First-principles data

When AuN2Te in P-1, triclinic is calculated with HSE06+D3(BJ), the calculated band gap is 1.49 eV.
We ran PET-MAD-S 1.6 (machine-learned potential) on CsNa2H2F in Immm, orthorhombic (remark: doubtful: it relaxed to a cell whose proportions differ from the given one's by over 8%; without LO-TO splitting) and found that its highest zone-center phonon is 895 cm⁻¹.
When Sr substituting for Rb in Rb2AsH in Cmcm (1 in 16) is calculated with HSE06, the largest spin moment on one atom is 0.009 μB.
We ran HSE06 on P substituting for Se (site 1 of 2) in Pb2SeTe in P4/mmm (1 in 6) (remark: doubtful) and found that its net spin moment of the cell is 0.000 μB and its largest spin moment on one atom is 0.000 μB.
When Nb substituting for vanadium in VNi2Ga in I4/mmm, tetragonal (on 1 of 8 sublattice sites) is calculated with MS-B86bl, the density of states within about 0.4 eV of the Fermi level is 0.788 states/eV per atom.
We ran PBEsol on Te substituting for Sn in ilmenite-type ZnSnO3 in R-3 (1 in 8) and found that its substitution energy is 2.76 eV.
We ran r2SCAN on La2RhPtZn4 in Amm2, orthorhombic and found that its lattice constant a is 7.742 Å, its lattice constant b is 4.119 Å and its lattice constant c is 10.01 Å.
We ran EAM (force field) on CuAl5(101) surface in P4/mmm, tetragonal (slab thickness = 5.4 Å) and found that its surface energy is 1.19 J/m².
When F substituting for O in SrLa2RuO6 in R-3 (1 in 24) is calculated with HSE06, the calculated widest gap near the Fermi level is 1.663 eV, the calculated gap between filled and empty levels is 1.663 eV, the net spin moment of the cell is 7 μB and the largest spin moment on one atom is 1.397 μB.
When ordered Hg0.4Zn0.6Te(010) surface in Cm, monoclinic (slab thickness = 4.4 Å) is calculated with PBEsol, the surface energy is 0.21 J/m².
We ran HSE06 on Co2NiGa3(10-10) surface in P-3m1, trigonal (slab thickness = 10.5 Å) and found that its magnetic moment is 0.48 μB per atom.
We ran PET-MAD-S 1.6+D3(BJ) (machine-learned potential) on MgSnF6(11-20) surface in R-3, rhombohedral (slab thickness = 10.6 Å) and found that its surface energy is 0.97 J/m².
We ran r2SCAN+SOC on Lu2Pt(010) surface in Pnma, orthorhombic (slab thickness = 4.6 Å) and found that its electron affinity is 2.84 eV.
When Se substituting for Cu in stannite Cu2ZnGeS4 in I-42m, tetragonal (on 1 of 8 sublattice sites) is calculated with r2SCAN (remark: doubtful), the net spin moment of the cell is 0.333 μB and the largest spin moment on one atom is 0.079 μB.
We ran HSE06 on Cu substituting for Ge in GeS2 in I-42d, tetragonal (on 1 of 10 sublattice sites) (remark: doubtful: it includes the strain energy of another functional's geometry) and found that its substitution energy is 3.86 eV.
When a neutral Pd-on-Mn antisite in MnPd2Ga in P4/mmm (32-atom cell, from the pure elements) is calculated with PBEsol, the formation energy is -0.80 eV.
When MnFe2Ni2(110) surface in P4/mmm, tetragonal (slab thickness = 3.5 Å) is calculated with r2SCAN, the magnetic moment is 2.39 μB per atom.
We ran HSE06 on Sb substituting for Hg in Cu2HgSiSe2Te2 in Fmm2, orthorhombic (on 1 of 4 sublattice sites) (remark: doubtful: it includes the strain energy of another functional's geometry) and found that its substitution energy is 1.40 eV.
When a neutral interstitial Li atom in TaNbSi3C5 in P3m1, trigonal (supercell size: 40 atoms, reference: pure elements) is calculated with r2SCAN+rVV10, the formation energy is 0.67 eV.
When HfZr3STe7 in P3m1, trigonal is calculated with HSE06+D3(BJ), the density of states within about 0.4 eV of the Fermi level is 0.194 states/eV per atom.
We ran PBEsol on Gd2CCl(11-20) surface in R-3m, rhombohedral (slab thickness = 3.6 Å) and found that its density of states within about 0.2 eV of the Fermi level is 2.766 states/eV per atom, its spin polarisation near the Fermi level is -54.15 % and its largest spin moment on one atom is 6.825 μB.
We ran SevenNet-0 (machine-learned potential) on MgSc3Fe2 in P4/mmm, tetragonal and found that its formation energy is -0.19 eV per atom.
We ran rev-vdW-DF2 on La4SiGeBr4 in P2/m, monoclinic and found that its shear modulus (Hill average) is 13.75 GPa, its Young's modulus (Hill average) is 34.94 GPa, its highest zone-centre vibration of the computed cell is 259.0 cm⁻¹, its energy of mixing from La2SiBr2 and La2GeBr2 in the R-3m structure is 0.006 meV/atom and its Poisson's ratio (Hill average) is 0.271.
When CaZnGe in P6_3/mmc, hexagonal is calculated with r2SCAN, the lattice constant a is 4.257 Å and the lattice constant c is 8.263 Å.
When a sheet of TiCl3 in C2/c (1 layer) is calculated with HSE06+D3(BJ) (remark: doubtful: the cells may differ in a second way, such as a distortion that only some of them made, so their differences needn't come from the stated change), the calculated band gap is 2.51 eV.
We ran r2SCAN on Ag substituting for Ni (6-fold site) in La3Ni7Cu2 in C2/m (1 in 21) and found that its density of states within about 0.4 eV of the Fermi level is 0.636 states/eV per atom.
When Ba substituting for K in orthorhombic KNbO3 (on 1 of 6 sublattice sites) is calculated with LDA (remark: doubtful: it includes the strain energy of another functional's geometry), the substitution energy is -2.91 eV.
We ran WC on a 2D sheet of InSb2Te4 and found that its work function is 4.54 eV.
We ran optB88-vdW on Rh5AgIn4 in P4/mmm, tetragonal (remark: doubtful: it includes the strain energy of another functional's geometry) and found that its formation energy is -0.17 eV per atom.
We ran r2SCAN on LaZnSi(11-20) surface in P-6m2, hexagonal (slab thickness = 10.4 Å) and found that its density of states within about 0.2 eV of the Fermi level is 0.709 states/eV per atom.
When P substituting for Se (site 1 of 2) in Mo2S3Se in R3m (1 in 6) is calculated with r2SCAN (remark: doubtful: it includes the strain energy of another functional's geometry), the substitution energy is 1.37 eV.
When Zr3AuC(110) surface in Cmcm, orthorhombic (slab thickness = 6.5 Å) is calculated with HSE06, the work function is 3.12 eV.